Simulation summary

r2SCAN meta-GGA gives a neutral As-on-S antisite (site 1 of 2) in AgSAsO [P21] (32-atom cell) a mean outward shift of the defect site's first shell of neighbours of 0.062 Å and a largest shift of a host atom of 1.443 Å.
r2SCAN meta-GGA gives Sb substituting for S (site 3 of 4) in Cd6ZnS4Se3 [R3m] (1 in 12) a lattice constant a of 4.186 Å, a lattice constant c of 72.97 Å, a mean distance from the doped site to its 4 nearest neighbours of 2.764 Å and a change in volume per atom of 1.593 %.
r2SCAN meta-GGA predicts that Rh4Fe16MoCr3 [P-43m] (remark: doubtful) has a volume of 13.0 Å³ per atom.
r2SCAN meta-GGA gives a neutral Nb-on-In antisite in InV4Nb [F-43m] (24-atom cell) a mean outward shift of the defect site's first shell of neighbours of -0.057 Å and a largest shift of a host atom of 0.064 Å.
HSE12 predicts that a (1 0 0)-oriented surface of Na2KP [Pmmn] (9.8 Å film) has an ionization potential of 3.42 eV.
MS2 predicts that the (100) surface of AcHO2 [P21] (12.7 Å film) has an electron affinity of 1.22 eV.
r2SCAN meta-GGA gives a neutral Sr monovacancy in InPtMg2Sr [I4mm] (25-atom cell) a mean outward shift of the defect site's first shell of neighbours of -0.358 Å and a largest shift of a host atom of 1.560 Å.
DFT (PBEsol) gives a (101) thin film of Ru2WTa3 (about 9 Å thick ({310} on the underlying cubic axes), with Co for the outermost Ru) a density of states within about 0.2 eV of the Fermi level of 0.939 states/eV per atom, a spin polarisation near the Fermi level of 3.14 % and a largest spin moment on one atom of 0.250 μB.
optB88-vdW gives substitutional Ge on the Al site in Heusler AlCo2Nb [Fm-3m] (1 in 8) a density of states within about 0.4 eV of the Fermi level of 0.552 states/eV per atom, a net spin moment of the cell of 17.08 μB and a largest spin moment on one atom of 1.053 μB.
SOGGA gives substitutional Ge on the Nb site in ferroelectric NbLiO3 (1 in 8) a net spin moment of the cell of 0.999 μB and a largest spin moment on one atom of 0.202 μB.
r2SCAN meta-GGA predicts that a neutral F monovacancy (site 1 of 2) in PtLi2F6 [P42/mnm] (36-atom cell) has a mean outward shift of the defect site's first shell of neighbours of 0.165 Å and a largest shift of a host atom of 0.343 Å.
WC predicts that Cu2TaNb3Sb6 [Fmm2] has a density of states within about 0.4 eV of the Fermi level of 0.578 states/eV per atom.
DFT (PBEsol) predicts that a neutral Ca-on-Sn antisite (5-fold site) in Sn3AuPt4Ca2 [P-4m2] (30-atom cell, from the pure elements) has a formation energy of 0.73 eV.
r2SCAN meta-GGA gives In6MgCa2 [P-3m1] a lattice constant a of 6.422 Å, a lattice constant c of 6.659 Å, a density of 5.540 g/cm³, a mean distance to the nearest neighbour of 3.040 Å and a shortest distance between two atoms of 2.917 Å.
HSE06 hybrid DFT predicts that substitutional vanadium on the Ti site in Al2Ti6N [Fm-3m] (1 in 24) (remark: doubtful: the cells may differ in a second way, such as a distortion that only some of them made, so their differences needn't come from the stated change) has a density of states within about 0.4 eV of the Fermi level of 0.613 states/eV per atom.
r2SCAN meta-GGA gives a (11-20) film of Mn3N (about 8 Å thick, with Re for the outermost Mn) a density of states within about 0.2 eV of the Fermi level of 0.870 states/eV per atom.